Computed values

CrB2 [R-3m] was studied in PBEsol, where its D_calc equals 5.32 g/cm3, its decomposition energy (negative if stable) equals -4 meV per atom and its N(EF) equals 0.40 per eV per atom. Experiment gives CrB2 (P6/mmm) a density of 5.22 g/cm³ (pycnometry).
Within r²SCAN, Fe4Co3Ni [No. 229] is found to have a D_calc of 8.35 g/cm3, a decomposition energy (negative if stable) of 43 meV per atom, a cohesive energy per atom of 4.83 eV per atom and a N(EF) of 0.77 per eV per atom.
K4Ni3F10 [I4/mmm] was studied in r²SCAN+U, where its D_calc equals 3.70 g/cm3 and its decomposition energy (negative if stable) equals 0 meV per atom.
Within r²SCAN+U, Gd2CuTiO6 [No. 2] is found to have a D_calc of 7.45 g/cm3.
Within r²SCAN, SiSeS [No. 24] is found to have a D_calc of 3.15 g/cm3, a decomposition energy (negative if stable) of 26 meV per atom and a cohesive energy per atom of 4.00 eV per atom. When SiSeS (phase not stated) is measured, the density is 2.63 g/cm³ (orthorhombic, shock-synthesised).
Within r²SCAN+rVV10, TlLaS2 [No. 166] is found to have a D_calc of 5.86 g/cm3, a decomposition energy (negative if stable) of 5 meV per atom and a cohesive energy per atom of 4.91 eV per atom.
Within r²SCAN+rVV10, MgCdIn2 [F-43m] is found to have a D_calc of 6.45 g/cm3, a decomposition energy (negative if stable) of 113 meV per atom, a cohesive energy per atom of 2.07 eV per atom and a N(EF) of 0.39 per eV per atom.
InBi3Sb6 [No. 166] was studied in r²SCAN+rVV10, where its D_calc equals 8.09 g/cm3, its decomposition energy (negative if stable) equals 84 meV per atom, its cohesive energy per atom equals 2.67 eV per atom and its N(EF) equals 0.44 per eV per atom.
Within r²SCAN, Li2BC [P-6m2] is found to have a D_calc of 1.52 g/cm3, a decomposition energy (negative if stable) of 13 meV per atom, a cohesive energy per atom of 4.56 eV per atom and a N(EF) of 0.12 per eV per atom.
ZrPdPb [No. 216] was studied in r²SCAN, where its D_calc equals 10.14 g/cm3, its decomposition energy (negative if stable) equals 96 meV per atom, its cohesive energy per atom equals 4.74 eV per atom and its N(EF) equals 0.10 per eV per atom.
Within rev-vdW-DF2, ordered Sn0.5Ge0.5Sb0.5P0.5 [No. 99] is found to have a D_calc of 5.89 g/cm3, a decomposition energy (negative if stable) of 79 meV per atom and a N(EF) of 0.41 per eV per atom.
Within rev-vdW-DF2, Cs4Ba3Bi(CO3)4SeF3 [Pmm2] is found to have a D_calc of 4.53 g/cm3 and a decomposition energy (negative if stable) of 36 meV per atom.
Within r²SCAN, Be12BC5 [No. 164] is found to have a D_calc of 2.39 g/cm3, a decomposition energy (negative if stable) of 34 meV per atom, a cohesive energy per atom of 5.21 eV per atom and a N(EF) of 0.06 per eV per atom.
Within r²SCAN+rVV10, Cs5As6I [No. 187] is found to have a D_calc of 4.36 g/cm3, a decomposition energy (negative if stable) of 135 meV per atom and a cohesive energy per atom of 2.63 eV per atom.
AlMoO4 [No. 65] was studied in r²SCAN+U, where its D_calc equals 5.17 g/cm3.
ZnGaNbWMoO8 [No. 9] was studied in r²SCAN, where its D_calc equals 7.40 g/cm3, its decomposition energy (negative if stable) equals 36 meV per atom and its cohesive energy per atom equals 5.78 eV per atom.